Calculated properties

## BaAu4Zn2 (I4/mmm)
r2SCAN results
calculated electronic band gap: 0.00 eV